r²SCAN gives rhombohedral CaPd4In2Ga [R-3m] a minimum palladium–gallium bond distance d_min of 2.45 Å, a minimum palladium–indium bond distance d_min of 2.69 Å and a minimum calcium–palladium bond distance d_min of 3.05 Å.
r2SCAN+rVV10 predicts that Rb4La3CeSe8 [R-3m] has a distance to the convex hull of 0.0 meV per atom, an E_coh of 4.69 eV atom⁻¹ and a density of 4.75 g/cm^3.